DFT results

Formula; Space group; System; Functional; Remark; Surface energy per unit area [J/m2]
PdNiSn; P21/m; (010) surface, 9.4 Å film; PBEsol; -; 1.6
AlFe3; P6_3/mmc, #194; (0001) face, 10.3 Å thick film; BLYP; doubtful: it includes the strain energy of another functional's geometry; 1.4
ZnSnPSb; Cc; (010) surface, 4.2 Å film; vdW-DF-C09; doubtful: it includes the strain energy of another functional's geometry; 0.7
ordered Cd0.5Zn0.5Se0.5Te0.5; Cc, #9; (010) face, 8.6 Å thick film; r²SCAN; -; 0.3
MgGeN2; I-42d, #122; (110) face, 10.0 Å thick film; HSE06; -; 1.9
Sn2Ga2In3; C2/m, #12; (110) face, 9.1 Å thick film; vdW-DF-C09; doubtful: it includes the strain energy of another functional's geometry; 0.6
BaGa; I4/mmm; (100) surface, 14.6 Å film; r²SCAN; -; 0.7
PbTe; P6_3/mmc, #194; (11-20) face, 6.7 Å thick film; r²SCAN; -; 0.4